Computed values

[HSE06@PBE] zinc blende Si0.5Ge0.5(110) surface, 17.7 Å layer with hydrogen surface passivation: theoretical minimum direct band gap = 1.413 eV
[r2SCAN+D3(BJ)] ordered Hf0.5Zr0.25Ti0.25S2 [P2/m], 2D sheet, 1 monolayer: average nearest-neighbour interatomic distance = 2.498 Å, vertical height h between the lowest and highest atoms = 2.944 Å, lattice constant a = 3.600 Å, lattice constant b = 12.44 Å